harmonic transition-state theory on r²SCAN+rVV10//rev-vdW-DF2 predicts that the reaction CCHCHCCCH2CH2CO* → CH2CH2CCCHCHC* + CO* on Ir(211) (remark: the same calculation in rev-vdW-DF2 missed its lab check on barriers) has a log10 of the forward rate coefficient in s⁻¹ at 200 °C of 4.5, a log10 of the forward rate coefficient in s⁻¹ at 300 °C of 6.1, a log10 of the forward rate coefficient in s⁻¹ at 400 °C of 7.2 and a log10 of the reverse rate coefficient in s⁻¹ per surface site at 300 °C, for unit coverages of the reacting species of -2.4.